DFT results

Task: estimate the HSE06 hybrid DFT result for a V_O–2F complex near the SiO2/4H-SiC(11-20) interface (0.6 angstroms inside the SiO2 (amorphous) from interface 1) (remark: one site in one model).
Answer: net magnetic moment (spin only) in charge state 0 0.00 μ_B

Q: What does HSE06 hybrid DFT give for the F-decorated V_P near the interface of In0.5Ga0.5As grown pseudomorphically on InP(001) (in the InP, 2.3 Å away from interface 1) (remark: one site in one model; its depth differs with its charge)?
A: The net magnetic moment (spin only) in charge state -1 is 1 μ_B, the closest-neighbor bond length of the F atom, to In, charge state -1 is 2.167 Å, the q_IAO(F), charge state -1 is -0.56 e and the maximum on-site spin moment from Hirshfeld partitioning, on In, charge state -1 is 0.17 μ_B.

Task: estimate the HSE06 hybrid DFT result for a vacant As site near the interface of Al2O3 with As-terminated In0.5Ga0.5As(001) (site 6.8 Å inside In0.5Ga0.5As from interface 1, where the upper (001) face of In0.5Ga0.5As, terminated by As, meets Al2O3, with 2 Ga and 2 In nearest neighbours) (remark: one site in one model).
Answer: net magnetic moment (spin only) in charge state +1 0.00 μ_B and minimum indium–indium separation across the vacancy in the +1 charge state 3.04 Å

Q: What does HSE06 hybrid DFT give for near-interfacial V_O in an amorphous ZrO2/Al2O3 bilayer, both layers amorphous (z = 5.2 Å into a-Al2O3 (z = 0 at interface 1), bonding neighbors: 3 Al) (remark: one site in one model)?
A: The net magnetic moment (spin only) in charge state +2 is 0.00 μ_B and the minimum aluminum–aluminum separation across the vacancy in the +2 charge state is 3.64 Å.

Q: What does RPBE-D3(0) on r²SCAN+rVV10 geometries give for one He atom on free-standing monolayer 1H-MoS2 with a vacancy of one Mo and three of its S neighbours (cut from the upper face) (translocation transition state) (remark: the defect has reconstructed, with an atom moved to another site)?
A: The total m_spin is 0.00 μ_B.

Task: estimate the HSE06 hybrid DFT result for N_O-H complex near the a-HfO2/a-In3GaZn2O8 interface (0.5 angstroms inside the In3GaZn2O8 (amorphous) from interface 1) (remark: one site in one model; the passivant doesn't stay bonded at the defect).
Answer: net magnetic moment (spin only) in charge state +6 0.00 μ_B

Task: estimate the HSE06 hybrid DFT result for a Si dangling bond (backed by two Si and one O) with As in place of the Si near the interface of SiO2 on Si0.75Ge0.25(001) strained to Si (in the Si0.75Ge0.25, 0.8 Å away from interface 2) (remark: one site in one model).
Answer: net magnetic moment (spin only) in charge state 0 0.00 μ_B, closest-neighbor bond length of the As atom, to O, charge state 0 1.811 Å and q_IAO(As), charge state 0 0.39 e

Task: estimate the HSE06+D3(BJ) result for Cl substituting for the O of an O dangling bond backed by a single Al, near the a-Al2O3/monolayer MoS2 interface (0.3 angstroms inside the Al2O3 (amorphous) from interface 2) (remark: one site in one model).
Answer: net magnetic moment (spin only) in charge state 0 0.00 μ_B, closest-neighbor bond length of the Cl atom, to Al, charge state 0 2.110 Å and q_IAO(Cl), charge state 0 -0.33 e

Q: What does HSE06 hybrid DFT give for a Si dangling bond (backed by three Si, a centre of the Pb family) with added F near the interface of SiO2 on (001) silicon (model 2) (z = 1.3 Å into Si, with z = 0 at interface 2) (remark: one site in one model)?
A: The net magnetic moment (spin only) in charge state 0 is 0.00 μ_B, the closest-neighbor bond length of the F atom, to Si, charge state 0 is 1.625 Å and the q_IAO(F), charge state 0 is -0.55 e.

Q: What does HSE06+D3(BJ) give for a V_S carrying 2 extra H atoms near the amorphous HfO2/single-layer MoS2 interface (at a depth of 1.5 Å in single-layer MoS2 from interface 1) (remark: one site in one model; the passivant doesn't stay bonded at the defect; its depth differs with its charge)?
A: The net magnetic moment (spin only) in charge state +3 is 1 μ_B and the maximum on-site spin moment from Hirshfeld partitioning, on Mo, charge state +3 is 0.25 μ_B.

Q: What does HSE06 hybrid DFT give for a near-interfacial silicon vacancy in a SiO2/Si0.5Ge0.5 heterostructure ((001) orientation, Si0.5Ge0.5 strained in plane to match silicon) (4.9 Å into Si0.5Ge0.5 from interface 1, local environment 2 Ge + 2 Si) (remark: one site in one model; the defect moves or rebonds away from this site)?
A: The net magnetic moment (spin only) in charge state -3 is 1 μ_B, the min. Si-Ge distance across vacancy (charge state -3) is 2.43 Å and the maximum on-site spin moment from Hirshfeld partitioning, on Ge, charge state -3 is 0.20 μ_B.

Task: estimate the HSE06 hybrid DFT result for an adatom of Nb on free-standing monolayer 2H-WS2 (remark: the same atoms are lower as another defect; such sites, shapes and spins missed their lab check).
Answer: N_↑ − N_↓ (q = +2) 3 μ_B, d(Nb–S) to the nearest neighbour at q = +2 2.48 Å, height of the Nb atom above the outermost atomic plane (q = +2) 1.66 Å, q_Bader(Nb), charge state +2 1.33 e, N_↑ − N_↓ (q = +1) 4 μ_B and d(Nb–S) to the nearest neighbour at q = +1 2.46 Å

Task: estimate the HSE06 hybrid DFT result for Ga_i near the amorphous SiO2/amorphous InGaZnO4 interface, model 2 (2.3 Å inside a-SiO2 from interface 2, O coordination number 5 (q = +3) and 1 (q = +1)) (remark: one site in one model; its depth differs with its charge).
Answer: net magnetic moment (spin only) in charge state +3 0.00 μ_B, closest-neighbor bond length of the Ga atom, to O, charge state +3 1.876 Å and q_IAO(Ga), charge state +3 1.10 e

Q: What does HSE06 hybrid DFT give for interstitial O near the interface of HfO2/SiO2 on Si(110) (1.1 Å into the amorphous SiO2 from interface 1, the upper (110) face of Si against SiO2, bonded to 2 Si at charge 0, bonded to 2 Si at charge -2) (remark: one site in one model; the defect moves or rebonds away from this site)?
A: The net magnetic moment (spin only) in charge state 0 is 0.00 μ_B, the closest-neighbor bond length of the O atom, to Si, charge state 0 is 1.609 Å and the q_IAO(O), charge state 0 is -0.88 e.

Q: What does HSE06 hybrid DFT give for interstitial O atom in the vicinity of the a-HfO2/a-InGa3Zn2O8 interface (0.2 Å deep in amorphous InGa3Zn2O8 measured from interface 1, 0 state with 1 Hf, 1 O and 1 Zn neighbours, -2 state with 1 Hf, 1 In and 1 Zn neighbours) (remark: one site in one model)?
A: The net magnetic moment (spin only) in charge state 0 is 0.00 μ_B, the d(O–O), shortest bond of the O atom, q = 0 is 1.460 Å and the q_IAO(O), charge state 0 is -0.47 e.

Task: estimate the HSE06 hybrid DFT result for N_O-H complex near the a-Al2O3/a-InGaZn4O7 interface (0.3 angstroms inside the Al2O3 (amorphous) from interface 1) (remark: one site in one model).
Answer: net magnetic moment (spin only) in charge state -2 0.00 μ_B

Q: What does HSE06 hybrid DFT give for interstitial H near the interface of pseudomorphic In0.5Ga0.5P on GaAs(001) (4.2 Å into the GaAs from interface 1, bonded to 1 As + 1 Ga at charge +1, bonded to 1 Ga at charge -1) (remark: one site in one model)?
A: The net magnetic moment (spin only) in charge state +1 is 0.00 μ_B, the closest-neighbor bond length of the H atom, to As, charge state +1 is 1.528 Å and the q_IAO(H), charge state +1 is -0.05 e.

Q: What does HSE06 hybrid DFT give for O interstitial near the m-HfO2(001)/a-SiO2 interface (0.3 Å into the monoclinic HfO2 from interface 2, bonded to 2 O at charge +2, bonded to 2 Hf + 1 Si at charge -2) (remark: one site in one model; the defect moves or rebonds away from this site; its depth differs with its charge)?
A: The net magnetic moment (spin only) in charge state +1 is 1 μ_B, the closest-neighbor bond length of the O atom, to Si, charge state +1 is 1.593 Å, the q_IAO(O), charge state +1 is -0.92 e and the maximum on-site spin moment from Hirshfeld partitioning, on O, charge state +1 is 0.55 μ_B.

Q: What does HSE06 hybrid DFT give for interstitial O atom in the vicinity of the a-HfO2/a-In2O3 interface (0.3 Å deep in the a-HfO2 layer measured from interface 2, with bonds to 1 Hf and 2 O when charged +2, and to 3 Hf when charged -2) (remark: one site in one model; its depth differs with its charge)?
A: The net magnetic moment (spin only) in charge state -1 is 1 μ_B, the closest-neighbor bond length of the O atom, to Hf, charge state -1 is 2.122 Å, the q_IAO(O), charge state -1 is -0.57 e and the maximum on-site spin moment from Hirshfeld partitioning, on O, charge state -1 is 0.50 μ_B.

Task: estimate the HSE06 hybrid DFT result for an N vacancy with added H near the interface of SiO2 on the polar faces of GaN (5.9 Å into the GaN from interface 2, the N face, (000-1), of GaN against SiO2) (remark: one site in one model; the passivant doesn't stay bonded at the defect; its depth differs with its charge).
Answer: net magnetic moment (spin only) in charge state +4 0.00 μ_B, closest-neighbor bond length of the H atom, to N, charge state +4 1.014 Å and q_IAO(H), charge state +4 0.27 e

Q: What does HSE06 hybrid DFT give for substitutional Cl at one Se site next to a vacant Se site in the same Se plane of freestanding single-layer 2H-MoSe2 (remark: may be a broken-symmetry spin state; such sites, shapes and spins missed their lab check)?
A: The N_↑ − N_↓ (q = 0) is 1 μ_B.

Task: estimate the HSE06 hybrid DFT result for substitutional zinc (Zn_Hf) near the interface in an amorphous HfO2-on-InGaZn4O7 stack, both layers amorphous (z = 5.9 Å into a-HfO2 (z = 0 at interface 1), bonding neighbors: 6 O) (remark: one site in one model).
Answer: net magnetic moment (spin only) in charge state 0 0.00 μ_B, closest-neighbor bond length of the Zn atom, to O, charge state 0 1.925 Å and q_IAO(Zn), charge state 0 1.54 e

Q: What does HSE06 hybrid DFT give for Ga substitutional at the Mo site of freestanding single-layer 2H-MoTe2 (remark: such sites, shapes and spins missed their lab check)?
A: The N_↑ − N_↓ (q = +1) is 2 μ_B, the d(Ga–Te) to the nearest neighbour at q = +1 is 2.67 Å, the q_Bader(Ga), charge state +1 is 0.56 e, the d(Ga–Te) to the nearest neighbour at q = 0 is 2.66 Å, the q_Bader(Ga), charge state 0 is 0.76 e and the d(Ga–Te) to the nearest neighbour at q = -1 is 2.67 Å.

Task: estimate the HSE06 hybrid DFT result for substitutional La on the Si site near the Si3N4 surface covered with SiO2 (distance to interface 2 = 1.8 Å, in a-SiO2, nearest neighbors 1 × N, 3 × O) (remark: one site in one model).
Answer: net magnetic moment (spin only) in charge state 0 1 μ_B, closest-neighbor bond length of the La atom, to O, charge state 0 2.203 Å, q_IAO(La), charge state 0 1.19 e and maximum on-site spin moment from Hirshfeld partitioning, on N, charge state 0 0.62 μ_B